Formula  Space group  Case  Functional  Remark  Theoretical band gap [eV]  expt.
Mo4GaGeC2  P-6m2  (11-20) surface, 6.2 Å film  PBEsol  -  0.00  -
MgRu2Sn2  P4/mbm  (100) surface, 11.2 Å film  HSE06  -  0.00  -
YAu2Ga2  P4/nmm  -  HISS  -  0.00  -
(0 1 0) La6Te3SeS2 surface  C2/m  19.3 Å thin film  HSE06  -  0.00  -
V7Mo2  C2/m  -  HSE06  -  0.00  -
(1 0 1) TaRu5Si4 surface  P4/mmm  5.7 Å thin film  HSE06  -  0.00  -
(0 0 1) RhPt8Al2 surface  C2/m  17.7 Å thin film  HSEsol  -  0.00  -
TaAs2  -  thin film exposing the (101) face, ~10 Å thick, outermost As replaced by Si  HSE06  -  0.00  -
Mg8In3  C2/m  -  HSE06  -  0.00  -
Cs2AgCuBr6  I4/mmm  (100) surface, 14.8 Å film  HISS+SOC  -  1.24  -
TiTaZnC  -  thin film exposing the (11-20) face, thickness: approx. 9 Å, indexing: ordered cell, substitution: Al for outermost Ti  HSE06  -  0.00  -
(1 1 0) Pt3AuZn4 surface  P4/mmm  6.0 Å thin film  HSE06  -  0.00  -
CaP3  C2/m  (110) surface, 10.6 Å film  HSE06  -  0.00  -
(0 0 1) Zr6N2O surface  Pnnm  9.7 Å thin film  HISS  -  0.00  -
NaRuPb2O6  P2_1/c  -  HSE06  -  0.00  -
Lu2C3N6  R32  -  HSE12s  -  5.09  -
ZrNbTe4  C2/m  -  HSE06+D3(BJ)  -  0.00  -
Sr5Sb4O15  P-3m1  -  r²SCAN0  -  2.22  -
(1 1 0) Mn3Co5Ni2 surface  P4/mmm  5.2 Å thin film  HSE06  not the ground state  0.00  -
ordered InSe0.75S0.25  Pm  two-dimensional structure, 1 ML  HSE06+D3  -  2.42  -
La3Au2Ag3  P-62m  -  PBEsol  -  0.00  -
Zn2WO4  C2/c  (001) surface, 8.7 Å film  HSE06  doubtful: the cells may differ in a second way, such as a distortion that only some of them made, so their differences needn't come from the stated change  2.57  -
(3 1 1) RhIn2 surface  Fm-3m  11.4 Å thin film  LDA  -  0.00  -
Sr2BiI  -  thin film exposing the (11-20) face, thickness: approx. 10 Å, indexing: ordered cell, substitution: Sb for outermost Bi  HSE03  -  1.32  -
(1 1 0) Sr3MgIn2 surface  P4/mmm  5.7 Å thin film  r²SCAN+SOC  -  0.00  -
(10-10) Mg2LaAu4Zn surface  R-3m  3.9 Å thin film  PBEsol  -  0.00  -
(1 0 0) LaRh2P2 surface  P4/nmm  12.5 Å thin film  HISS  -  0.00  -
Mg7In2  P-31m  -  HSE06  -  0.00  -
K2CuO2  -  thin film exposing the (110) face, roughly 11 angstroms thick, using the ordered phase's crystallographic axes  LDA  -  0.00  -
(0 0 1) rutile HfO2 surface  -  4.8 Å thin film  LAK  -  2.85  bulk HfO2 (amorphous): band gap 5.7 eV (electron energy loss spectroscopy)
KSnF3  R-3  (10-11) surface, 21.4 Å film  HISS  -  5.06  -
La4N2O  -  thin film exposing the (11-20) face, roughly 9 angstroms thick, using the ordered phase's crystallographic axes  HSEsol  -  0.00  -